formula, space group, case, functional, result
Pt1 Se4 Ta1, P-3m1, -, r2SCAN+D3(BJ), density of states within about 0.2 eV of the Fermi level 0.356 states/eV per atom
Pb1 Se4 Sn1 Zn2, Pmmm, -, r²SCAN, density of states within about 0.2 eV of the Fermi level 0.194 states/eV per atom
Fe1 Mn3 Ni3, R3m, lattice parameters set to FePt3Ni3 values, BEEF-vdW, density of states within about 0.2 eV of the Fermi level 1.217 states/eV per atom; spin polarisation near the Fermi level -4.80 %; largest spin moment on one atom 3.293 μB
Co1 Mo2 Ru1, P4/mmm, -, BLYP, density of states within about 0.2 eV of the Fermi level 0.891 states/eV per atom; mean Fermi velocity 5.065 10⁵ m/s